## C1 Co2 Ru1 Sc1 (P4/mmm, tetragonal)
r2SCAN+SOC results
computed band gap: 0.00 eV

## Cs1 F6 Rb2 Sc1 (Fm-3m, cubic)
MS0 results
computed band gap: 6.55 eV

## titanium dibromide (Cm, monoclinic)
TASK results
computed band gap: 0.94 eV

## Mg1 Sc1 Zr2(110) surface (P4mm, tetragonal), 6.7 Å thick
rev-vdW-DF2 results
computed band gap: 0.00 eV

## ordered Mg2In2.5Ga0.5(110) surface (P4/mmm, tetragonal), 9.1 Å thick
LDA results
computed band gap: 0.00 eV

## Pd1 V1 (P4/nmm, tetragonal)
HISS results
computed band gap: 0.00 eV

## MgCdS2 (Pna21), (100) surface, 7.1 Å film
PBEsol results
computed band gap: 2.37 eV

## Sn2 Sr1 Zn2(100) surface (P21/m, monoclinic), 4.7 Å thick
HSEsol results
computed band gap: 0.00 eV

## HfTiMoNi (P4mm), (110) surface, 9.0 Å film
vdW-DF-C09 results
computed band gap: 0.00 eV

## Cd1 Sn2 Te3 (Fmmm, orthorhombic)
HSE06 results
computed band gap: 0.00 eV

## gold(0001) surface (R-3m, rhombohedral), 7.1 Å thick
HSE06 results
computed band gap: 0.00 eV
measured: bulk Au (phase not stated): band gap = 0 eV (a metal, no gap)

## Ca1 Ga4 V2 (I4/mmm, tetragonal)
HISS results
computed band gap: 0.00 eV